formula  space group  system  method  remark  result
MoAs  P-6m2  (11-22) surface  r2SCAN  -  surface energy per unit area 1.72 J m⁻²
Mn₄ScN₅  I4/m  -  r2SCAN  -  incompressibility 203 GPa
La4AlTe3  Pm-3m  (100) surface  RPBE  -  adsorption energy of intact N₂ (RPBE) -1.04 eV
Cs2Cu3Au3S4  P-3m1  -  r2SCAN+rVV10  -  formation energy from the elements -0.53 eV per atom
Na2BiCu4O8  P2/c  -  r2SCAN  -  mean atomic volume 12.5 Å3/atom
Y4ScSi3  I4/mcm  -  r2SCAN  the magnetic order is undecided  net magnetization 0.24 μB/atom
TiV₂MoO₁₀  P2₁  element: Li  r2SCAN+U  -  Li insertion capacity 65 mAh/g
bismuth tantalate (BiTaO₄)  Pnna  neutral Bi vacancy (V_Bi), μ_Bi at the Bi-rich limit  r2SCAN  -  ΔE_f 6.84 eV
Mg₅InBi₄  P-3m1  -  r2SCAN+rVV10  -  formation energy from the elements -0.23 eV per atom
Zn₂Ga₂S₅  P1  -  r2SCAN  -  incompressibility 54 GPa
TiV₂O₇  Pa-3  -  r2SCAN  -  net magnetization 0.00 μB/atom
Se₈S  C2  interstitial H (Hᵢ)  r2SCAN+rVV10, against HSE06's band edges  -  donor level below the CBM 0.87 eV; acceptor level above the VBM 0.85 eV; distance of the deepest charge transition level from the closer band edge 0.85 eV; E_f(H_i⁺, E_F = E_VBM) 0.83 eV